SrCdO2 (No. 62), carriers: electrons by HSE06 with spin-orbit coupling where it matters, at 300 K → density-of-states mass of the electrons in HSE06 0.31 mₑ
LiNbO3-type zinc metatitanate by HSE06 with spin-orbit coupling where it matters, at 300 K → density-of-states mass of the electrons in HSE06 9.82 mₑ
Mg2GaPN4 (No. 82) by HSE06 with spin-orbit coupling where it matters, at 300 K → density-of-states mass of the electrons in HSE06 0.68 mₑ
Sr3(BO3)2 (strontium orthoborate) (No. 167) by HSE06 with spin-orbit coupling where it matters, at 300 K → density-of-states mass of the electrons in HSE06 0.48 mₑ
Zn2AlPN4 (No. 82) by HSE06 with spin-orbit coupling where it matters, at 300 K → density-of-states mass of the electrons in HSE06 0.54 mₑ
Ag2ZnSiO4 (I-4) by HSE06 with spin-orbit coupling where it matters, at 300 K → density-of-states mass of the electrons in HSE06 0.36 mₑ
dolomite-type barium titanium borate by HSE06 with spin-orbit coupling where it matters, at 300 K → density-of-states mass of the electrons in HSE06 4.35 mₑ
ordered Ga0.125Al0.875N (No. 8) by HSE06 with spin-orbit coupling where it matters, at 300 K → density-of-states mass of the electrons in HSE06 0.30 mₑ
MgCd2O3 (No. 36) by HSE06 with spin-orbit coupling where it matters, at 300 K → density-of-states mass of the electrons in HSE06 0.27 mₑ
Ba3Ga4O9 (P-1) by HSE06 with spin-orbit coupling where it matters, at 300 K → density-of-states mass of the electrons in HSE06 0.39 mₑ
Zn2VN3 (No. 36) by HSE06 with spin-orbit coupling where it matters, at 300 K → density-of-states mass of the electrons in HSE06 0.81 mₑ
PrZr6Sb7O24 (No. 1) by HSE06 with spin-orbit coupling where it matters, at 300 K (remark: without spin-orbit coupling) → density-of-states mass of the electrons in HSE06 1.83 mₑ